Computed values

According to r2SCAN+rVV10, a C atom (bonded to 2 H and 2 C; one of 2 alike) of intact adsorbed (1,3-cyclohexadiene)(methylcyclopentadienyl)iridium on Ir(111), with a quarter layer of O in fcc hollows (2×2) (coverage 0.98 per nm²) (remark: partly dissociated, with a bond stretched by over 18%; a bond of the surface opens) has a distance from C to its nearest bonded H neighbour of 1.09 angstrom, a longest C–H bond length of 1.10 angstrom and a height h above the top non-H atom of the adsorbate-free slab of 3.7 angstrom.
According to r2SCAN+rVV10, a C atom (bonded to 3 H and C) of intact adsorbed BuSH on bare cubic TaN(100), distorted (coverage 0.65 per nm²) (remark: the thin slab distorts; the surface is metastable, as it has a lower form) has a distance from C to its nearest bonded H neighbour of 1.09 angstrom, a longest C–H bond length of 1.10 angstrom, a bond length d(C-C) of 1.52 angstrom and a height h above the top non-H atom of the adsorbate-free slab of 3.1 angstrom.
According to r2SCAN+rVV10, a C atom (in C4H10O2P; bonded to 2 H, C and P) of reacted BuPO3H2 (split into C4H10O2P (on W) and OH (on W)) on pristine W(110) (coverage 0.67 per nm²) (remark: other products may be lower) has a distance from C to its nearest bonded H neighbour of 1.09 angstrom, a longest C–H bond length of 1.10 angstrom, a bond length d(C-C) of 1.53 angstrom, a bonded C–P distance of 1.82 angstrom and a height h above the top non-H atom of the adsorbate-free slab of 3.8 angstrom.